DFT results

Task: estimate the DFT (PBEsol) result for a P dopant on an In site (P_{In}) in ZnInGaO₄ (indium gallium zinc oxide) [R3m] (ordered cell, defect charge +2) (remark: its small supercell probably lowers the symmetry).
Answer: distance between P and its 6th closest O neighbour 1.82 Å and k_stretch(P–O) for the 6th nearest O -0.6 eV/Å²

Q: What does r²SCAN+rVV10 give for the reaction O-SiMe3* + AlMe3 → O-AlMe2* + SiMe4 (inhibitor's displacement; following O-H* + SiMe3(NMe2) → O-SiMe3* + HNMe2; the grafted Si is bonded to one O of the surface) on hydroxylated α-cristobalite SiO₂(101) with 4.9 single silanols per nm² (lateral cell area of 1.63 nm²) (remark: not checked against measurements)?
A: The activation energy from the adsorbed state is 2.16 eV, the apparent barrier referenced to separated reactants is 0.97 eV and the ΔE‡_rev (adsorbed products) is 2.34 eV.